DFT results

r2SCAN+rVV10 gives Cl diffusion along the coincidence interface of Cu(111) with two sheets of 2H-MoS2 (matched at 19:12 surface cells, rotated by 6.6°, MoS2 strained by -0.2% and -0.2%) (remark: the same calculation in r2SCAN missed its lab check; an idealized interface) a migration barrier of the pair of substitutional Cl and a vacancy on Cu sites (along [-101]) of 1.14 eV and a migration barrier of the pair of substitutional Cl and a vacancy on Cu sites (along [1-21]) of 1.14 eV.